First-principles data

Crystal & Symmetry & System & Functional & Remark & Result \\
\hline
the gas-phase dissociative electron attachment e⁻ + GaMe(NH2)2 → Ga(NH2)2 + CH3⁻ & - & - & B2GP-PLYP-D3(BJ)//ωB97X-D3(BJ) & not checked against measurements & thermodynamic threshold energy at 0 K 3.37 eV \\
H-saturated Si(111) (one H bonded to each top Si atom) after 3.5 H per nm² has been adsorbed & - & removal of one surface atom as SiH4(g), 1.15 nm² supercell & HSE06//r²SCAN+rVV10 & not checked against measurements; a rebuilt layer, which a real surface needn't reach; an upper bound & E$_{removal}$ (easiest site found, any ligands from the surface) 1.27 eV \\
amorphous SiOCN containing 11 atomic percent hydrogen (modeled as Si$_{40}$O$_{40}$N$_{18}$C$_{10}$H$_{14}$) & - & reaction Si-O + NH3 → Si-NH2 + H-O of one molecule with one Si-O bond, site selected as typical, Si–O distance 1.62 Å, first shell of 3 O and 1 N for the attacked Si and 2 Si for the leaving O, Si–O–Si = 120° & rev-vdW-DF2 on r²SCAN+rVV10 geometries & barely checked against measurements; the glass is a bond-switching model; probably about 0.2 eV too low, to judge by coupled cluster on molecules; the attacked bond doesn't fully break & E$_{TS}$ (vs. free gas + empty glass) 2.42 eV; energy barrier relative to the most stable pre-reaction complex at the bond 3.03 eV \\
Cu(111) (clean surface) & - & bis(ethylcyclopentadienyl)ruthenium adsorbed on a full inhibitor layer of hexafluoroacetylacetone (enol) (bound by Hhfac → C5HO2F6* + ½ H2; 2.7 per nm²), supercell area 1.48 nm², p$_{gas}$ = 10 Pa & transition-state theory on r²SCAN+rVV10 & not checked against measurements; the inhibitors move aside, over an unknown barrier; with estimated vibrations & log10 of the fractional coverage of physisorbed or chemisorbed intact molecules in equilibrium with the gas at 250 °C, not counting reactions -8.5 \\
wurtzite AlN with 8.33% Gd on the cation sublattice & - & (0001) film, -3% biaxial strain, Al$_{44}$Gd$_{4}$N$_{48}$ SQS cell, homogeneous polarization switching via the h-BN-like structure & r2SCAN & not checked against measurements & polarisation switching barrier 631.4 meV per formula unit; energy offset of the reversed-polarization state from the starting state, without dopant migration 0.8 meV per formula unit \\
rutile cell of 16 TiO$_{2}$ formula units with 1 Ti replaced with Be and 1 O atom removed & - & lowest-energy configuration found, relaxed to zero stress, space group P1, parent rutile axes with a ≤ b & r²SCAN+rVV10 & this method missed its lab check; the rutile cell is partly reconstructed; the rutile cell can't hold a distortion that may lower it; the cell is polar, so this may be a frozen ferroelectric's response; undoped rutile TiO2 comes out much too soft & soft-mode frequency along the a axis 77 cm⁻¹; b-axis soft-mode frequency 77 cm⁻¹; ω$_{soft}$ (E ∥ c) 69 cm⁻¹; fractional soft-mode contribution to ε$_{ion}$ along a 0.16; Δε$_{soft}$/ε$_{ion}$ along b 0.16; proportion of the ionic dielectric response along c arising from the soft phonon 0.48 \\
CdZrO$_{3}$ (defect pyrochlore) & - & fully relaxed & HSE06 on r²SCAN+rVV10 geometries & not checked against measurements; the defect-pyrochlore cell is probably only metastable; the defect-pyrochlore cell's phonons weren't tested & excess energy over the perovskite form 1813.6 meV per formula unit \\
H loss from cyclo[CH$_{2}$CH$_{2}$CH$_{2}$CH$_{2}$CH]* to the surface, giving cyclo[CH$_{2}$CH$_{2}$CH$_{2}$CHCH]* + H*, on Mo(321) & - & - & r²SCAN+rVV10//rev-vdW-DF2 & not checked against measurements & reaction energy with each species adsorbed separately -0.50 eV \\
cubic indium phosphide & F$\bar{4}$3m & Rh dopant on an In site & r²SCAN+rVV10 & this charge state isn't settled & net atomic charge of Rh from Bader analysis, defect charge state 0 0.00 e; net atomic charge of Rh from Bader analysis, defect charge state -1 -0.05 e \\
amorphous Si$_{3}$N$_{4}$ surface with 4.3 NH$_{2}$ nm⁻² and 4.3 NH nm⁻² & - & HfCl4 adsorbed on a full inhibitor layer of butyltrihydroxysilane (bound by Si(nBu)(OH)3 + NH2* → SiC4H11O3* + NH3; 3.4 per nm²), surface cell area 1.16 nm² & r²SCAN+rVV10 & it binds more strongly between the inhibitors; one patch of a glass that a learned potential made; the slab has a lower form & d$_{min}$(Cl_molecule–H_inhibitor) 2.11 Å; d$_{min}$(Hf_molecule–O_inhibitor) 2.11 Å; z(Hf, precursor) − z(top heavy atom, undisturbed layer) -2.2 Å; adsorbate net charge from Bader analysis -0.13 e \\
N vacancy with added O near the interface of SiO2 on the polar faces of GaN & - & 1.3 Å inside GaN from interface 1, SiO$_{2}$/GaN on the (0001) Ga face & HSE06 & one site in one model; shallow levels aren't counted; a charge that is stable in HSE06 wasn't tried in r2SCAN & charge state with minimum formation energy at the GaN VBM 1 e; stable charge q at the GaN conduction-band edge Fermi level position -1 e \\
antipolar orthorhombic Pbca Hf$_{0.5}$Zr$_{0.5}$O$_{2}$ with a magnesium cation fraction of 9.38% and a compensating oxygen-vacancy concentration of 4.69% of O sites & - & fully relaxed Zr$_{15}$Hf$_{14}$Mg$_{3}$O$_{61}$ supercell, one special quasi-random structure & PBEsol & not checked against measurements & ΔE relative to the polar Pca2_1 phase -13.3 meV per formula unit \\
Ca-Ta co-doped wurtzite AlN with 8.33% Ca and 4.17% Ta on the cation sites & - & fully relaxed, one Al$_{42}$Ca$_{4}$Ta$_{2}$N$_{48}$ SQS, uniform switching through the layered hexagonal (P6_3/mmc) structure & r²SCAN+rVV10 & - & volume per cation at the transition state 20.81 Å^3; transition-state c/a ratio 1.281; theoretical band gap E$_{g}$ (at the transition state) 2.1 eV \\
W(110) (clean surface) & - & reaction Mo(cht)(CO)3 → C10H7MoO3* + H* (by C-H scission; Mo(cht)(CO)3 = tricarbonyl(cycloheptatriene)molybdenum), surface cell area 1.13 nm² & r²SCAN+rVV10 & not checked against measurements & ΔE, separated reactants → adsorbed products, annealed surface -7.28 eV \\
amorphous Sn-Zn oxide (Sn:Zn = 1:2) & - & - & HSE06 & a learned potential made the glass; not checked against measurements; this method's gaps are too narrow, to judge by measurements on In-Ga-Zn oxides; larger cells give narrower gaps & theoretical electronic band gap, tail states included 2.37 eV \\
amorphous In-Zn oxide (In:Zn = 1:1) & - & O atom (bonded to 3 In and 1 Zn; 3.02 Å from the defect) at interstitial H (charge -1; as H on metal; nearest metals Zn at 1.6 Å, In at 2.1 Å, In at 2.3 Å, Zn at 2.6 Å and Zn at 3.1 Å) & r2SCAN & not checked against measurements; a learned potential made the glass; usually not the lowest form at this charge; includes a lasting rearrangement of the glass; without the cell's charged background, about 0.2 eV higher per unit of positive charge; with the core hole its sign may differ & initial-state chemical shift of the O 1s binding energy from its mean in the defect-free film 0.42 eV; O 1s binding energy shift without final-state effects, relative to the same atom in the absence of the defect 0.17 eV \\
OH⁺ + GaH(OH) + 2e⁻ fragmentation channel of gas-phase GaH(OH)$_{2}$ under electron impact & - & - & r²SCAN-D4//ωB97X-D3(BJ) & not checked against measurements & thermodynamic threshold energy at 0 K 17.30 eV \\
bare Pt(111) slab & - & surface Pt atom (bonded to 12 Pt; 2.3 Å below the surface's top heavy atom; one of 16 alike) & r²SCAN on r²SCAN+rVV10 geometries & - & Pt Bader charge (ground state) 0.05 e; q$_{Bader}$(Pt) with the core hole (hole charge included) 0.08 e \\
an O vacancy near the interface of amorphous Al2O3 on amorphous InGa3Zn2O8 & - & 4.9 Å into the amorphous InGa3Zn2O8 from interface 1, at a site bonded to 1 Ga + 1 In + 1 Zn & HSE06 & one site in one model & total spin magnetization in charge state 0 0.00 μ_B; shortest Zn–In separation across the vacancy, charge state 0 2.94 Å \\
CH$_{3}$CC* → CH$_{2}$CC* + H* on Ni/Si-terminated NiSi(111) & - & - & harmonic transition-state theory on r²SCAN+rVV10//rev-vdW-DF2 & the same calculation in rev-vdW-DF2 missed its lab check on barriers & log10 of the forward rate constant in s⁻¹ at 200 °C 7.5; log10 of the forward rate constant in s⁻¹ at 300 °C 8.5; log10 of the forward rate constant in s⁻¹ at 400 °C 9.1; base-10 logarithm of the per-site reverse rate constant in s⁻¹ at 300 °C and unit coverages 3.8 \\
C at the Ir(111)/TaN(0001) coincidence interface with Ta-terminated WC-type TaN & - & areal solute density 1/1.02 nm⁻², commensurate 16:13 surface cells, θ = 13.9°, ε(TaN) = 2.7%, 2.7% & r2SCAN & not checked against measurements; an idealized interface, with no sites tried inside the TaN; the host has moments that may be an artifact; the conductor would break within itself first & surface segregation energy of an interstitial solute from bulk Ir onto the TaN fracture surface (< 0 when bound) -3.55 eV \\
amorphous InGaZnO$_{4}$ cooled from the melt at 270 K/ps & - & O atom (bonded to 1 In, 2 Ga and 1 Zn at 1.86 to 2.22 Å), sample 1, generated by quenching, no defect introduced & r2SCAN & such values missed their lab check; a learned potential made the glass & nuclear quadrupole coupling constant C_Q of ¹⁷O -3.63 MHz; quadrupolar asymmetry parameter η$_{Q}$ 0.39 \\
formation of trigonal-bipyramidal [GeF$_{5}$]⁻(aq) from octahedral [GeF$_{5}$(H$_{2}$O)]⁻(aq) (both singlets) & - & balanced with H2O(l) & LC-ωPBE-D3(BJ)/SMD//B3LYP-D4 with no outer waters & not checked against measurements & standard ΔG at 25 °C 12.2 kJ mol⁻¹ \\
hydroxylated rutile-SnO$_{2}$(110) carrying 4.7 terminal OH nm⁻² and 4.7 bridging OH nm⁻² & - & reaction O-H* + GaEt3 → O-GaEt2* + C2H6 (first ligand exchange), 1.29 nm² supercell & r²SCAN+rVV10 & not checked against measurements; sensitive to the slab's thickness & reactant adsorption energy (negative if bound) -1.04 eV \\
Co–CH$_{2}$CCH$_{2}$ bond cleavage in adsorbed Co(CH$_{2}$CCH$_{2}$), giving Co* + CH$_{2}$CCH$_{2}$*, on Co(0001) & - & - & harmonic transition-state theory on rev-vdW-DF2 & this method missed its lab check on barriers; the program warned about an electronic state & log10 of the forward rate constant in s⁻¹ at 200 °C 8.1; log10 of the forward rate constant in s⁻¹ at 300 °C 9.0; log10 of the forward rate constant in s⁻¹ at 400 °C 9.6; base-10 logarithm of the per-site reverse rate constant in s⁻¹ at 300 °C and unit coverages 10.7 \\
SrAg$_{2}$Ge$_{2}$ & I4/mmm & - & RPBE + Boltzmann transport & the same calculation in r2SCAN missed its lab check & electron mean free path in the a direction at 295 K, as the ρλ product over the electron-phonon resistivity 9.87 nm; c-axis electron mean free path at 295 K, ρλ/ρ$_{ph}$ 11.7 nm; a-axis electron mean free path at 295 K (current-weighted average) 10.6 nm; λ$_{e}$ along c (current-weighted, T = 295 K) 11.8 nm \\
Ru(cod)(CO)$_{3}$/purge/O$_{2}$/purge/CH$_{3}$OH/purge cycle for thermal ALD of Ru on Ru(0001) & - & doses: 10 Pa for 2 s then 100 Pa for 10 s then 100 Pa for 10 s, with 5 s purges, cod: 1,5-cyclooctadiene & a mean-field microkinetic model on r²SCAN+rVV10//rev-vdW-DF2 (worse than guessing on published processes) & this model missed its lab check; the model has no sink for the precursor's carbon, so any that stays limits growth; no growth of Ru, with solid C favoured; that may be false, as this functional puts deposition too far uphill; the cycles swing, perhaps falsely, and their mean is taken & net growth per cycle (GPC) of Ru at 300 °C 0.030 atoms/nm² \\
CuAl2 & I4/mcm & Mo on Cu's site & PBEsol on r²SCAN geometries & not checked against measurements & heat of solution of molybdenum (references: bulk Mo and bulk Cu) 1.26 eV \\
freestanding ZrO$_{2}$ membrane with (011) faces and 8 cation layers, derived from the polar oIII polymorph (Pca2_1) & - & c is the polar axis, 3 O exchanged for 2 N, 1× per 38 Å² on each surface & r²SCAN+rVV10 & not checked against measurements; includes the effect of the field from its faces' net charge; it may have no barrier to the lower form; only metastable & excess stress per surface in the direction of the 5.27 Å cell edge (positive values tensile) -0.95 N/m; excess in-plane normal force per unit width per face perpendicular to the 5.27 Å cell edge (positive in tension) 3.79 N/m; magnitude of the excess shear stress per face along the 5.27 Å cell edge 0.48 N/m \\
Ti$_{2}$AlC & P6$_{3}$/mmc & Ag dopant on a C site & r2SCAN & not checked against measurements & E$_{sol}$(Ag), μ_Ag = E$_{bulk}$(Ag), μ$_{C}$ = E(diamond) 4.66 eV \\
Cu filling a single Rh vacancy 0.8 Å beneath the MnP-type RhSi(011) surface with Si termination & - & indexed with b < a < c & rev-vdW-DF2 & this method missed its lab check on pure metals & reaction energy ΔE for host + Cu(s) → Cu-substituted host + Rh(s) 1.15 eV; E$_{seg}$ (vs. equivalent site 3.3 Å deep, negative when this site is preferred) -0.31 eV \\
the gas-phase dissociative electron attachment e⁻ + SeCl(OiPr) → SeCl⁻ + OiPr & - & - & r²SCAN-D4//ωB97X-D3(BJ) & not checked against measurements & thermodynamic threshold energy at 0 K -0.06 eV \\